Simulation summary

r²SCAN, from the Fermi surface gives BiTe₄ in R-3m, rhombohedral an average Drude plasma frequency calculated with r2SCAN of 6.88 eV.

r²SCAN, from the Fermi surface gives Pt3Se4 in R-3m an average Drude plasma frequency calculated with r2SCAN of 4.00 eV.

r²SCAN, from the Fermi surface predicts that As₂Pb₂Sn in R-3m, rhombohedral has an average Drude plasma frequency calculated with r2SCAN of 3.86 eV.

r²SCAN, from the Fermi surface gives Se₄Sn₃ in R-3m, rhombohedral an average Drude plasma frequency calculated with r2SCAN of 3.04 eV.